Computed values

Within HSE06-D3(BJ)//r2SCAN+rVV10 with a CCSD(T) cluster correction, the etch step (*O)2SiF2 + H(g) → (*O)SiHF2 + *O• (H• breaking the Si-O back bond, from the Si side; once the site has reacted with 1 HF) on α-cristobalite SiO₂(101) with 4.9 × 10¹⁴ F atoms per cm² (cell area 1.63 nm²) (remark: this method missed its lab check on barriers; semilocal DFT tends to lower or remove radicals' barriers) is found to have an activation barrier (from the adsorbed state) of 2.91 eV, a transition-state energy (relative to the separated reactants) of 2.88 eV, a reverse barrier (from an intermediate) of 0.97 eV and an overall barrier (largest rise from any state to a later one) of 2.98 eV. Within rev-vdW-DF2//r2SCAN+rVV10, the reaction Si2H6 → SiH2(SiH3)* + H* (opening one of the surface's Si-Si bonds) on silicon (100) surface, 2×1 dimer reconstruction, with one chlorine atom on each dimer atom (supercell area of 1.18 nm²) (remark: r2SCAN+rVV10 missed its lab check on barriers; a higher saddle may lie on the way; a lower, reacted state exists) is found to have an activation barrier (from the adsorbed state) of 2.03 eV. The reaction O-H* + Mo(C6H6)2 → O-Mo(C6H6)(C6H6·H)* on a-HfO₂ with a surface OH coverage of 6.7 per nm² (supercell area of 1.19 nm²) was studied in rev-vdW-DF2//r2SCAN+rVV10 (remark: r2SCAN+rVV10 missed its lab check on barriers; a lower path may exist; one patch of a glass that a learned potential made), where its activation barrier (from the adsorbed state) equals 1.55 eV. Within RPBE//r2SCAN+rVV10, the reaction NH3(g) → NH2* + H* (dissociative adsorption; NH2 goes to the Si atom and H to the Ge atom) at the two atoms of one dimer (bare Si and bare Ge) on Si(001)-(2×1):H surface, apart from the reacting sites (surface supercell of 2.36 nm²) (remark: r2SCAN+rVV10 missed its lab check on barriers) is found to have an activation barrier (from the adsorbed state) of 1.02 eV, a transition-state energy (relative to the separated reactants) of 0.08 eV and a reverse barrier of 1.48 eV. Within HSE06-D3(BJ)//r2SCAN+rVV10 with a CCSD(T) cluster correction, the reaction H2(g) + Cl* → H* + HCl(g) (exchange with a surface group; the two bonds swap partners) at a surface Ge atom on chlorine-terminated Ge(111) surface (surface supercell of 1.25 nm²) (remark: not checked against measurements) is found to have an activation barrier (from the adsorbed state) of 2.39 eV, a transition-state energy (relative to the separated reactants) of 2.35 eV and a reverse barrier (from the adsorbed products) of 2.09 eV. The reaction WF6 → WF5* + F* on a-Al₂O₃ with a surface OH coverage of 7.2 per nm² (supercell area of 1.11 nm²) was studied in optB88-vdW//r2SCAN+rVV10 (remark: r2SCAN+rVV10 missed its lab check on barriers; a higher saddle may lie on the way; includes a surface proton's move; one patch of a glass that a learned potential made; other bonds change too; the saddle may be that of another motion; the slab has a lower form), where its activation barrier (from the adsorbed state) equals 0.36 eV. Within r2SCAN+rVV10, the reaction N-H* + Ru(chd)(CO)3 → N-Ru(CO)3(chd·H)* (Ru(chd)(CO)3 = tricarbonyl(1,3-cyclohexadiene)ruthenium) on a-Si₃N₄ with 4.3 NH₂/nm² and 4.3 NH/nm² (supercell area of 1.16 nm²) (remark: this method missed its lab check on barriers; a lower path may exist; its edge-sharing tetrahedra may be unusually reactive; one patch of a glass that a learned potential made; the slab has a lower form) is found to have an activation barrier (from the adsorbed state) of 2.34 eV and a transition-state energy (relative to the separated reactants) of 1.54 eV. The reaction O-H* + Hf(MeCp)2Me2 → O-Hf(MeCp)Me2* + MeCpH (Hf(MeCp)2Me2 = dimethylbis(methylcyclopentadienyl)hafnium) on a-Ta₂O₅ with a surface OH coverage of 4.7 per nm² (supercell area of 1.27 nm²) was studied in optB88-vdW//r2SCAN+rVV10 (remark: r2SCAN+rVV10 missed its lab check on barriers; one patch of a glass that a learned potential made; the slab has a lower form), where its activation barrier (from the adsorbed state) equals 1.30 eV and its transition-state energy (relative to the separated reactants) equals -0.28 eV. The etch step *ZrCl + *O + HCl(g) → *ZrCl-Cl + *O-H (HCl splitting its H-Cl bond; once the site has reacted with 1 HCl) on ZrO₂(1̄11) (monoclinic phase, bare surface) (cell area 1.33 nm²) was studied in RPBE//r2SCAN+rVV10 (remark: not checked against measurements; a barrierless path may exist; a higher saddle may lie on the way; no saddle was found), where its activation barrier (from the start of the path) equals 0.62 eV.